N-covered Ni(100) at a coverage of 12.5 N atoms/nm², starting from the clean surface, reaction NH3(g) → N(surface) + 3/2 H2(g), 0.96 nm² supercell; RPBE//r2SCAN+rVV10 (remark: r2SCAN+rVV10 missed its lab check; a lower structure may exist; a rebuilt layer, which a real surface needn't reach; its electronic state is in doubt; the slab may be too thin); cumulative average reaction energy up to this coverage, starting from zero: 0.93 eV
clean p(2×2)-reconstructed Si(100) surface with asymmetric (buckled) dimers after uptake of 1.7 Cl atoms/nm², reaction Cl(g) → Cl(surface), 1.18 nm² supercell; rev-vdW-DF2//r2SCAN+rVV10 (remark: r2SCAN+rVV10 missed its lab check on metals); cumulative average reaction energy up to this coverage, starting from zero: -4.02 eV
initially bare Mo(100), after adsorbing 5.1 F per nm², reaction HF(g) → F(surface) + 1/2 H2(g), 0.79 nm² cell; RPBE//r2SCAN+rVV10 (remark: r2SCAN+rVV10 missed its lab check; r2SCAN+rVV10's magnetism here may be an artefact); cumulative average reaction energy up to this coverage, starting from zero: -1.31 eV
initially bare Pt(111), after adsorbing 11.2 H per nm², reaction H(g) → H(surface), 0.80 nm² cell; r2SCAN+rVV10 (remark: this method missed its lab check; r2SCAN+rVV10's magnetism here may be an artefact); cumulative average reaction energy up to this coverage, starting from zero: -2.84 eV
initially bare wurtzite ZnO(10-10) with 0.7 O per 100 Å² each replaced by 2 Br, reaction O(surface) + Br2(g) → 2 Br(surface) + 1/2 O2(g), 1.34 nm² supercell; r2SCAN+rVV10 (remark: not checked against measurements); cumulative average reaction energy up to this coverage, starting from zero: -1.35 eV
AlN(10-10), with one NH2 on each top Al and one H on each top N, after replacing 4.3 NH2 per nm² by F, reaction NH2(surface) + HF(g) → F(surface) + NH3(g), 0.93 nm² supercell; rev-vdW-DF2//r2SCAN+rVV10 (remark: not checked against measurements); cumulative average reaction energy up to this coverage, starting from zero: -1.29 eV; mean energy of reaction for raising the coverage from 2.2 per nm² to this value: -1.19 eV
rearranged clean β-Ga<sub>2</sub>O<sub>3</sub>(010) + 14.6 H(ads) per nm², reaction 1/2 H2(g) → H(surface), 1.37 nm² supercell; r2SCAN+rVV10 (remark: not checked against measurements; a rebuilt layer, which a real surface needn't reach); cumulative average reaction energy up to this coverage, starting from zero: -0.42 eV; mean energy of reaction for raising the coverage from 10.2 per nm² to this value: -0.04 eV
initially bare anatase TiO2(101), after replacing 7.8 O per nm² by S, reaction O(surface) + 1/2 S2(g) → S(surface) + 1/2 O2(g), 1.16 nm² supercell; r2SCAN+rVV10 (remark: not checked against measurements); cumulative average reaction energy up to this coverage, starting from zero: 2.20 eV
Cl-covered Ru(0001) at a coverage of 11.9 Cl atoms/nm², starting from the clean surface, reaction Cl(g) → Cl(surface), 0.76 nm² supercell; RPBE//r2SCAN+rVV10 (remark: r2SCAN+rVV10 missed its lab check); cumulative average reaction energy up to this coverage, starting from zero: -2.48 eV
(0001) face of α-quartz (SiO<sub>2</sub>), originally adsorbate-free and capped by Si-O-Si bridges, with 2.8 × 10¹⁴ O atoms/cm² each replaced by 2 F, reaction O(surface) + 2 HF(g) → 2 F(surface) + H2O(g), 1.44 nm² supercell; rev-vdW-DF2//r2SCAN+rVV10 (remark: not checked against measurements; a rebuilt layer, which a real surface needn't reach); cumulative average reaction energy up to this coverage, starting from zero: -1.27 eV; mean energy of reaction for raising the coverage from 1.4 per nm² to this value: -0.88 eV
initially bare monoclinic ZrO2(-111), after replacing 1.5 O per nm² by 2 Br each, reaction O(surface) + Br2(g) → 2 Br(surface) + 1/2 O2(g), 1.33 nm² cell; r2SCAN+rVV10 (remark: not checked against measurements); cumulative average reaction energy up to this coverage, starting from zero: -0.97 eV
Cl-covered Al(110) at a coverage of 4.4 Cl atoms/nm², starting from the clean surface, reaction HCl(g) → Cl(surface) + 1/2 H2(g), 0.90 nm² supercell; RPBE//r2SCAN+rVV10 (remark: r2SCAN+rVV10 missed its lab check); cumulative average reaction energy up to this coverage, starting from zero: -1.15 eV
initially bare amorphous InGaZnO4, after replacing 3.4 O per nm² by 2 Br each, reaction O(surface) + 2 HBr(g) → 2 Br(surface) + H2O(g), 1.16 nm² cell; HSE06//r2SCAN+rVV10 (remark: not checked against measurements; a rebuilt layer, which a real surface needn't reach; one patch of a glass that a learned potential made); cumulative average reaction energy up to this coverage, starting from zero: -2.40 eV; mean energy of reaction for raising the coverage from 1.7 per nm² to this value: -1.89 eV
Cl-covered Cu(110) at a coverage of 11.2 Cl atoms/nm², starting from the clean surface, reaction 1/2 Cl2(g) → Cl(surface), 0.72 nm² supercell; RPBE//r2SCAN+rVV10 (remark: r2SCAN+rVV10 missed its lab check; a rebuilt layer, which a real surface needn't reach); cumulative average reaction energy up to this coverage, starting from zero: -1.18 eV; mean energy of reaction for raising the coverage from 8.4 per nm² to this value: -0.30 eV
a-HfO<sub>2</sub> surface after ligand exchange of 3.3 OH/nm² by Br, starting from 6.7 OH/nm², reaction OH(surface) + 1/2 Br2(g) → Br(surface) + 1/2 O2(g) + 1/2 H2(g), 1.20 nm² supercell; r2SCAN+rVV10 (remark: not checked against measurements; a rebuilt layer, which a real surface needn't reach; one patch of a glass that a learned potential made); cumulative average reaction energy up to this coverage, starting from zero: 1.49 eV
InP (110) surface, bare before adsorption, with 4.1 × 10¹⁴ Cl atoms/cm² adsorbed, reaction HCl(g) → Cl(surface) + 1/2 H2(g), 1.47 nm² supercell; rev-vdW-DF2//r2SCAN+rVV10 (remark: r2SCAN+rVV10 missed its lab check on metals; a rebuilt layer, which a real surface needn't reach); cumulative average reaction energy up to this coverage, starting from zero: -0.99 eV
NiAl (110) surface, bare before adsorption, with 4.3 × 10¹⁴ Br atoms/cm² adsorbed, reaction HBr(g) → Br(surface) + 1/2 H2(g), 0.92 nm² supercell; RPBE//r2SCAN+rVV10 (remark: r2SCAN+rVV10 missed its lab check); cumulative average reaction energy up to this coverage, starting from zero: -0.76 eV
(100)-(2×1) Si<sub>0.5</sub>Ge<sub>0.5</sub> with a single H on each dimer atom, after trading 0.8 H per nm² for Cl, reaction H(surface) + HCl(g) → Cl(surface) + H2(g), 1.23 nm² supercell; HSE06//r2SCAN+rVV10 (remark: r2SCAN+rVV10 missed its lab check on metals; one random arrangement of the alloy); cumulative average reaction energy up to this coverage, starting from zero: -0.67 eV
reconstructed hydroxylated hexagonal La<sub>2</sub>O<sub>3</sub>(0001) (OH-terminated) with 5.0 OH/nm² replaced by Cl, reaction OH(surface) + 1/2 Cl2(g) → Cl(surface) + 1/2 O2(g) + 1/2 H2(g), 1.20 nm² supercell; RPBE//r2SCAN+rVV10 (remark: not checked against measurements; a rebuilt layer, which a real surface needn't reach); cumulative average reaction energy up to this coverage, starting from zero: 0.62 eV
TiN (100) surface, bare before adsorption, with 5.6 × 10¹⁴ Br atoms/cm² adsorbed, reaction Br(g) → Br(surface), 0.71 nm² supercell; r2SCAN+rVV10 (remark: not checked against measurements); cumulative average reaction energy up to this coverage, starting from zero: -3.45 eV
restructured a-Si<sub>3</sub>N<sub>4</sub> with NH<sub>2</sub> and NH groups after substituting Cl for 2.6 NH<sub>2</sub> groups per nm², reaction NH2(surface) + 1/2 Cl2(g) → Cl(surface) + 1/2 N2(g) + H2(g), 1.16 nm² supercell; RPBE//r2SCAN+rVV10 (remark: not checked against measurements; its edge-sharing tetrahedra may be unusually reactive; one patch of a glass that a learned potential made); cumulative average reaction energy up to this coverage, starting from zero: -0.55 eV
GaAs (110) surface, bare before adsorption, with 13.3 × 10¹⁴ Cl atoms/cm² adsorbed, reaction 1/2 Cl2(g) → Cl(surface), 1.35 nm² supercell; r2SCAN+rVV10 (remark: this method missed its lab check on metals; a rebuilt layer, which a real surface needn't reach); cumulative average reaction energy up to this coverage, starting from zero: -1.60 eV; mean energy of reaction for raising the coverage from 11.8 per nm² to this value: -1.31 eV
Cl-substituted rutile SnO<sub>2</sub>(110) (initially bare, 4.7 O/nm² replaced, 2 Cl per O), reaction O(surface) + 2 HCl(g) → 2 Cl(surface) + H2O(g), 1.29 nm² supercell; HSE06//r2SCAN+rVV10 (remark: not checked against measurements; sensitive to the slab's thickness); cumulative average reaction energy up to this coverage, starting from zero: -1.42 eV; mean energy of reaction for raising the coverage from 3.1 per nm² to this value: -0.75 eV
initially bare bixbyite In2O3(111), after replacing 5.1 O per nm² by S, reaction O(surface) + H2S(g) → S(surface) + H2O(g), 1.78 nm² supercell; rev-vdW-DF2//r2SCAN+rVV10 (remark: not checked against measurements); cumulative average reaction energy up to this coverage, starting from zero: -0.97 eV; mean energy of reaction for raising the coverage from 3.4 per nm² to this value: -0.66 eV
clean p(2×2)-reconstructed Ge(100) surface with asymmetric (buckled) dimers after uptake of 1.6 Cl atoms/nm², reaction Cl(g) → Cl(surface), 1.28 nm² supercell; rev-vdW-DF2//r2SCAN+rVV10 (remark: r2SCAN+rVV10 missed its lab check on metals); cumulative average reaction energy up to this coverage, starting from zero: -3.43 eV
initially bare amorphous Al<sub>2</sub>O<sub>3</sub> surface at an adsorbed HF coverage of 0.9 nm⁻², reaction HF(g) → HF(surface, split or whole), 1.11 nm² supercell; HSE06//r2SCAN+rVV10 (remark: not checked against measurements; a rebuilt layer, which a real surface needn't reach; one patch of a glass that a learned potential made); cumulative average reaction energy up to this coverage, starting from zero: -2.54 eV
initially bare W(110), after adsorbing 28.3 O per nm², reaction O(g) → O(surface), 0.85 nm² cell; rev-vdW-DF2//r2SCAN+rVV10 (remark: r2SCAN+rVV10 missed its lab check; a rebuilt layer, which a real surface needn't reach); cumulative average reaction energy up to this coverage, starting from zero: -6.46 eV
GaN (10-10) surface, bare before adsorption, with 2.0 × 10¹⁴ F atoms/cm² adsorbed, reaction 1/2 F2(g) → F(surface), 0.99 nm² supercell; HSE06//r2SCAN+rVV10 (remark: not checked against measurements); cumulative average reaction energy up to this coverage, starting from zero: -2.89 eV
formerly bare MgO(100) after exchanging 0.7 O per nm² for Br at 2 Br per O, reaction O(surface) + Br2(g) → 2 Br(surface) + 1/2 O2(g), 1.41 nm² supercell; RPBE//r2SCAN+rVV10 (remark: not checked against measurements); cumulative average reaction energy up to this coverage, starting from zero: 0.95 eV
initially bare CoSi2(111), ending in a Si-Co-Si trilayer, after adsorbing 16.4 F per nm², reaction HF(g) → F(surface) + 1/2 H2(g), 1.10 nm² cell; rev-vdW-DF2//r2SCAN+rVV10 (remark: not checked against measurements; a rebuilt layer, which a real surface needn't reach; r2SCAN+rVV10's magnetism here may be an artefact); cumulative average reaction energy up to this coverage, starting from zero: -1.21 eV
4H-SiC(0001), with one H on each top Si atom, after adsorbing 24.4 O per nm², reaction 1/2 O2(g) → O(surface), 0.98 nm² supercell; rev-vdW-DF2//r2SCAN+rVV10 (remark: r2SCAN+rVV10 missed its lab check on metals; a rebuilt layer, which a real surface needn't reach; on the hexagonally stacked one of this polytype's two terraces); cumulative average reaction energy up to this coverage, starting from zero: -3.58 eV; mean energy of reaction for raising the coverage from 12.2 per nm² to this value: -2.92 eV